Ga2AlAsTe3 in #8 / PBEsol / lowest Γ-point phonon frequency excluding acoustic modes (imaginary reported as negative) 29.68 cm-1
LiZn2ScO4 in #121 / MACE-MPA-0 (machine-learned potential) / lowest Γ-point phonon frequency excluding acoustic modes (imaginary reported as negative) 140.9 cm-1
HgZnSe2 in P3m1 / r2SCAN / lowest Γ-point phonon frequency excluding acoustic modes (imaginary reported as negative) 16.50 cm-1
RhAu in #141 / HISS / lowest Γ-point phonon frequency excluding acoustic modes (imaginary reported as negative) 127.0 cm-1
ordered Mg0.5Cd0.5Se in #31 / HSE06 / lowest Γ-point phonon frequency excluding acoustic modes (imaginary reported as negative) 37.88 cm-1
ordered ZnS0.5Te0.5 in #160 / PBEsol / lowest Γ-point phonon frequency excluding acoustic modes (imaginary reported as negative) 35.06 cm-1
Sc3Y2GaN6 in P-6m2 / PBEsol / lowest Γ-point phonon frequency excluding acoustic modes (imaginary reported as negative) -90.37 cm-1
Ag3SO4F in #215, under 16 GPa / r2SCAN / lowest Γ-point phonon frequency excluding acoustic modes (imaginary reported as negative) -71.62 cm-1
L12 trinickel silicide, uniaxial strain ε = +2% along [110] / PET-OMAD-S (machine-learned potential) / lowest Γ-point phonon frequency excluding acoustic modes (imaginary reported as negative) 193.3 cm-1
CsK2TlCl4 in #10 / HISS / lowest Γ-point phonon frequency excluding acoustic modes (imaginary reported as negative) 31.30 cm-1
HfSb2 (hafnium diantimonide) in #140 / MACE-MPA-0 (machine-learned potential) / lowest Γ-point phonon frequency excluding acoustic modes (imaginary reported as negative) 57.01 cm-1
ZnIn2ZrN4 in #82 / HSE06 / lowest Γ-point phonon frequency excluding acoustic modes (imaginary reported as negative) 136.6 cm-1
BiF3 (bismuth(III) fluoride) in #63 / PET-OMat-S+D3(BJ) (machine-learned potential) / lowest Γ-point phonon frequency excluding acoustic modes (imaginary reported as negative) 44.63 cm-1
BaCa2Mg in Fm-3m / vdW-DF3-opt2 / lowest Γ-point phonon frequency excluding acoustic modes (imaginary reported as negative) 105.5 cm-1
Zr2SnN in #166 / r2SCAN / lowest Γ-point phonon frequency excluding acoustic modes (imaginary reported as negative) 87.16 cm-1
Ta2PtPd in #65, (001) in-plane biaxial strain of +1.5% / PET-OMat-S (machine-learned potential) / lowest Γ-point phonon frequency excluding acoustic modes (imaginary reported as negative) 62.69 cm-1
Li3ScAs2 in P-3m1, on the lattice of Li3GdAs2 / r2SCAN / lowest Γ-point phonon frequency excluding acoustic modes (imaginary reported as negative) 95.95 cm-1
Zr2HgN in Cmcm / PET-OMat-S (machine-learned potential) / lowest Γ-point phonon frequency excluding acoustic modes (imaginary reported as negative) 28.88 cm-1
CrB-type vanadium monoboride, (100) in-plane biaxial strain of -1.2% / PET-OMAD-S (machine-learned potential) / lowest Γ-point phonon frequency excluding acoustic modes (imaginary reported as negative) 292.4 cm-1
GaSeF in #160, under 6 GPa / LDA / lowest Γ-point phonon frequency excluding acoustic modes (imaginary reported as negative) 141.3 cm-1
SrMg2Sn2 in #139 / r2SCAN / lowest Γ-point phonon frequency excluding acoustic modes (imaginary reported as negative) 48.62 cm-1
ordered BaZr0.5Ti0.5O3 in #225 / PBEsol / lowest Γ-point phonon frequency excluding acoustic modes (imaginary reported as negative) 111.9 cm-1 / average high-frequency dielectric constant 5.670 / polarization-averaged long-wavelength refractive index 2.381 / optical birefringence (extraordinary minus ordinary) 0.000
ordered In0.75Al0.25As0.75Sb0.25 in #25, under 1.5 GPa / PBEsol / lowest Γ-point phonon frequency excluding acoustic modes (imaginary reported as negative) 35.49 cm-1
8H-ZnS in P63mc, -2.4% biaxial strain in the (10-10) plane / Stillinger-Weber (force field) / lowest Γ-point phonon frequency excluding acoustic modes (imaginary reported as negative) 37.01 cm-1
baddeleyite-type TiO2 in P21/c, +1.5% shear strain between [100] and [010] / r2SCAN / lowest Γ-point phonon frequency excluding acoustic modes (imaginary reported as negative) 131.8 cm-1 / average high-frequency dielectric constant 6.890 / polarization-averaged long-wavelength refractive index 2.625; vs experiment: unstrained TiO2 (phase not stated): refractive index = 2.7 (in the visible); unstrained TiO2 (rutile, P42/mnm): electronic permittivity = 7
ordered Sc0.75In0.25N in #47 / PBEsol / lowest Γ-point phonon frequency excluding acoustic modes (imaginary reported as negative) 126.1 cm-1
CoAgTe4 in P2/m / r2SCAN / lowest Γ-point phonon frequency excluding acoustic modes (imaginary reported as negative) 58.63 cm-1
anti-ReO3 cuprous nitride, (001) in-plane biaxial strain of +0.75% / PBEsol+D3(BJ) / lowest Γ-point phonon frequency excluding acoustic modes (imaginary reported as negative) -41.35 cm-1
LiIrS2 in #194 / PET-OMAD-S (machine-learned potential) / lowest Γ-point phonon frequency excluding acoustic modes (imaginary reported as negative) -32.57 cm-1
Ta4NbWC3 in #156 / MACE-MPA-0 (machine-learned potential) / lowest Γ-point phonon frequency excluding acoustic modes (imaginary reported as negative) 44.51 cm-1
SnHgS2 in R-3m / r2SCAN / lowest Γ-point phonon frequency excluding acoustic modes (imaginary reported as negative) 19.25 cm-1
LaZn4In in #65 / HSE03 / lowest Γ-point phonon frequency excluding acoustic modes (imaginary reported as negative) 56.18 cm-1